Simulation summary

Crystal; Space group; Case; Method; Calculated E_gap [eV]; experiment
TaW3Se8; Pmm2; +1.6% (010) biaxial strain; r²SCAN+D3(BJ); 0.0; -
SrMg2Au2Pb2; R-3m; -; HSE06; 0.0; -
RhPt8; I4/mmm; +1.5% [001] uniaxial strain, lateral dimensions fixed; vdW-DF-cx; 0.0; -
HfZrTi2Mn2Ru2; P-4m2; -; PBEsol; 0.0; -
Hf2V7C6; P1; on the lattice of Hf2Nb7C6; PBEsol; 0.0; -
CdIn2GeBi4; I-42m; -; r2SCAN; 0.0; -
C3H5N9; P-1; +2% (001) biaxial strain; HSE06+D3; 4.7; -
Sr2CoAl; R3m; -; MS2; 0.0; -
TeBr; P-1; fixed TeI cell; GW (G0W0 from PBE); 1.7; -
KTaI6; C2/m; -; r²SCAN+rVV10; 1.2; -
Ca4BiSe2Cl; I4/mmm; -; B1WC; 1.9; -
Au5Cd4; I4/mmm; -; r2SCAN; 0.0; -
keatite (SiO2); P43212; +1.2% shear strain between [001] and [110]; SOGGA11; 6.5; unstrained SiO2 (amorphous, fused silica): band gap 9.0 eV (298 K)
HfZr2S3Se3; R3; -1.5% [11-20] uniaxial strain, lateral dimensions fixed; r²SCAN+D3(BJ); 0.8; -
HfRh4Cu2Si; P4/mmm; -; optB88-vdW; 0.0; -
W2TiSiC4; P3m1; -; HSE06; 0.0; -
Cu2HgGeS2Te2; C2; -; HSE06; 0.7; -
VPt2S6; R-3; without spin polarization; mBEEF; 0.0; -
HgPb3S3Se; R3m; -; HSE06; 1.0; -
C6H11Cl3O2; P2_1/c; P = 2 GPa; DD-RSH-CAM; 9.6; -
RuCu3Al3; R3m; +2% [11-20] uniaxial strain, lateral dimensions fixed; HISS; 0.0; -
MgCoPt2B; P4/mmm; fixed MgCoNi2B cell; PBEsol; 0.0; -
Ni2AgCu5; Pmm2; -2% strain applied along the [100] axis; r2SCAN; 0.0; -
ScSb2; P4/nmm; fixed USb2 cell; HSE06; 0.0; -
stannite-type Cu2CdSnTe4; -; -1.2% (110) biaxial strain; HSE06; 0.6; -
rock-salt VN; Fm-3m; P = 12 GPa; PBEsol; 0.0; VN (NaCl type, Fm-3m) at ambient pressure: band gap 0 eV (a metal, no gap)
TiV5Ge2; P-4m2; at 12 GPa; r²SCAN-L; 0.0; -
RaIrNiSe6; P312; fixed RaIrPtSe6 cell; PBEsol; 0.0; -
valentinite (Sb2O3); -; -; HSE06@PBE; 2.8; optical gap 3.3 eV (orthorhombic)
TiRh7; Fm-3m; +2% biaxial strain in the (110) plane, other dimensions held; HSE06; 0.0; -
Pt5Cu; Amm2; -; LDA; 0.0; -
VIrGe; P-42m; fixed TaIrGe cell; GAM; 0.0; -